Computed values

crystal  space group  functional  result
Ba₃SmInS₆  R3̄c  r2SCAN+rVV10  me* (∥ ab) 0.92 mₑ; electron effective mass along the c axis 0.39 mₑ
Cu₂InSn  Amm2  r²SCAN  ρλ along the worst axis 12.1 ×10⁻¹⁶ Ω m²
CuSbTeO6  P-31c  r²SCAN  formation energy from the elements -1.04 eV per atom
YSc2Cu3  P4/mmm  r²SCAN  average Bader volume of Y 16.6 Å^3; average Bader volume of Sc 11.7 Å^3; average Bader volume of Cu 23.0 Å^3
AgAuZn₂  P4/mmm  r²SCAN  imaginary dielectric function ε2 (interband only) at 3 eV 6.3; imaginary dielectric function ε2 (interband only) at 5 eV 3.6
VRuIr2  P4/mmm  r²SCAN  formation energy from the elements -0.43 eV per atom
Zr₂Fe₃Co  R3̄m  r²SCAN  4d-projected local density of states at the Fermi level per eV per zirconium atom 0.71; 3d-projected local density of states at the Fermi level per eV per iron atom 0.52; 3d-projected local density of states at the Fermi level per eV per cobalt atom 0.54
CsK₂Mn₃(P₂O₇)₂Cl  P2/c  r2SCAN+U  formation energy from the elements -2.49 eV per atom
Pd₉Ag₂Au  P4/mmm  r²SCAN  4d-projected local density of states at the Fermi level per eV per palladium atom 1.33; 4d-projected local density of states at the Fermi level per eV per silver atom 0.069; 5d-projected local density of states at the Fermi level per eV per gold atom 0.16
Cu2GaSe2S  Cc  r²SCAN  nearest-neighbour bond length d(Cu–S) 2.25 Å; nearest-neighbour bond length d(Ga–S) 2.28 Å; nearest-neighbour bond length d(Cu–Se) 2.37 Å
Cu₃Au₅  P4/mmm  r²SCAN  N(EF) including spin-orbit coupling 0.29 per eV per atom
Li2Nb4O11  C2/c  r²SCAN  electron DOS effective mass 3.2 mₑ; electron effective density of states (Nc) at 300 K 1.5e+20 cm^-3; CB1–CB2 separation 0.10 eV; effective mass of a hole (m*h) 2.8 mₑ; DOS effective mass m*_DOS (holes) 3.1 mₑ; NV (300 K) 1.4e+20 cm^-3